DFT results

an isolated pair of neutral Sr and I atoms, lowest electronic state found, the interaction energy over the bare nuclei's repulsion by scalar-relativistic r2SCAN (remark: not checked against measurements) => Coulomb screening function at an internuclear distance of 2.4 Å -0.000135, Coulomb screening function at an internuclear distance of 2.6 Å -0.000261
isolated neutral H–Zn diatomic system, lowest-energy electronic solution found, interaction potential in units of the bare nucleus–nucleus Coulomb energy by scalar-relativistic r2SCAN (remark: not checked against measurements) => Coulomb screening function at an internuclear distance of 1.2 Å 0.000534, Coulomb screening function at an internuclear distance of 1.3 Å -0.00170, Coulomb screening function at an internuclear distance of 1.4 Å -0.00316
isolated neutral Ti–Ba diatomic system, lowest-energy electronic solution found, interaction potential in units of the bare nucleus–nucleus Coulomb energy by scalar-relativistic r2SCAN (remark: not checked against measurements; r2SCAN's free Ti atom has a configuration that isn't the lowest in CCSD(T)) => Coulomb screening function at an internuclear distance of 1 Å 0.00982, Coulomb screening function at an internuclear distance of 1.1 Å 0.00709, Coulomb screening function at an internuclear distance of 1.2 Å 0.00518, Coulomb screening function at an internuclear distance of 1.3 Å 0.00378, Coulomb screening function at an internuclear distance of 1.4 Å 0.00272, Coulomb screening function at an internuclear distance of 1.5 Å 0.00194
isolated neutral Mg–Hg diatomic system, lowest-energy electronic solution found, interaction potential in units of the bare nucleus–nucleus Coulomb energy by scalar-relativistic r2SCAN (remark: not checked against measurements) => Coulomb screening function at an internuclear distance of 0.6 Å 0.0347, Coulomb screening function at an internuclear distance of 0.7 Å 0.0241, Coulomb screening function at an internuclear distance of 0.8 Å 0.0173, Coulomb screening function at an internuclear distance of 0.9 Å 0.0125, Coulomb screening function at an internuclear distance of 1 Å 0.00902, Coulomb screening function at an internuclear distance of 1.1 Å 0.00650
an isolated pair of neutral Be and Si atoms, lowest electronic state found, the interaction energy over the bare nuclei's repulsion by scalar-relativistic r2SCAN (remark: not checked against measurements) => Coulomb screening function at an internuclear distance of 2 Å -0.00446
isolated neutral Sc–W diatomic system, lowest-energy electronic solution found, interaction potential in units of the bare nucleus–nucleus Coulomb energy by scalar-relativistic r2SCAN (remark: not checked against measurements; lacks spin-orbit coupling, which matters here) => Coulomb screening function at an internuclear distance of 1.6 Å 0.000307, Coulomb screening function at an internuclear distance of 1.8 Å -3e-05, Coulomb screening function at an internuclear distance of 2 Å -0.000157
isolated neutral Ne–Zn diatomic system, lowest-energy electronic solution found, interaction potential in units of the bare nucleus–nucleus Coulomb energy by scalar-relativistic r2SCAN (remark: not checked against measurements) => Coulomb screening function at an internuclear distance of 0.45 Å 0.0841, Coulomb screening function at an internuclear distance of 0.5 Å 0.0683, Coulomb screening function at an internuclear distance of 0.6 Å 0.0468, Coulomb screening function at an internuclear distance of 0.7 Å 0.0332, Coulomb screening function at an internuclear distance of 0.8 Å 0.0238, Coulomb screening function at an internuclear distance of 0.9 Å 0.0164
isolated neutral Br–Br diatomic system, lowest-energy electronic solution found, interaction potential in units of the bare nucleus–nucleus Coulomb energy by scalar-relativistic r2SCAN (remark: not checked against measurements) => Coulomb screening function at an internuclear distance of 0.7 Å 0.0244, Coulomb screening function at an internuclear distance of 0.8 Å 0.0167, Coulomb screening function at an internuclear distance of 0.9 Å 0.0120, Coulomb screening function at an internuclear distance of 1 Å 0.00872, Coulomb screening function at an internuclear distance of 1.1 Å 0.00635, Coulomb screening function at an internuclear distance of 1.2 Å 0.00456
isolated neutral Si–Br diatomic system, lowest-energy electronic solution found, interaction potential in units of the bare nucleus–nucleus Coulomb energy by scalar-relativistic r2SCAN (remark: not checked against measurements) => Coulomb screening function at an internuclear distance of 1.8 Å -0.000400, Coulomb screening function at an internuclear distance of 2 Å -0.000985
isolated neutral Ga–Rh diatomic system, lowest-energy electronic solution found, interaction potential in units of the bare nucleus–nucleus Coulomb energy by scalar-relativistic r2SCAN (remark: not checked against measurements) => Coulomb screening function at an internuclear distance of 0.3 Å 0.131, Coulomb screening function at an internuclear distance of 0.35 Å 0.102, Coulomb screening function at an internuclear distance of 0.4 Å 0.0810, Coulomb screening function at an internuclear distance of 0.45 Å 0.0657, Coulomb screening function at an internuclear distance of 0.5 Å 0.0529, Coulomb screening function at an internuclear distance of 0.6 Å 0.0331
isolated neutral Be–Ag diatomic system, lowest-energy electronic solution found, interaction potential in units of the bare nucleus–nucleus Coulomb energy by scalar-relativistic r2SCAN (remark: not checked against measurements) => Coulomb screening function at an internuclear distance of 1.5 Å 0.00121, Coulomb screening function at an internuclear distance of 1.6 Å 0.000445, Coulomb screening function at an internuclear distance of 1.8 Å -0.000539, Coulomb screening function at an internuclear distance of 2 Å -0.00103
isolated neutral S–Cl diatomic system, lowest-energy electronic solution found, interaction potential in units of the bare nucleus–nucleus Coulomb energy by scalar-relativistic r2SCAN (remark: not checked against measurements) => Coulomb screening function at an internuclear distance of 1.6 Å -9.51e-05, Coulomb screening function at an internuclear distance of 1.8 Å -0.00123